According to r2SCAN-D4//ωB97X-D3(BJ), the TeCl2 + Cl⁻ channel of DEA to gaseous TeCl3 (remark: not checked against measurements) has a thermodynamic threshold energy at 0 K of -1.65 eV.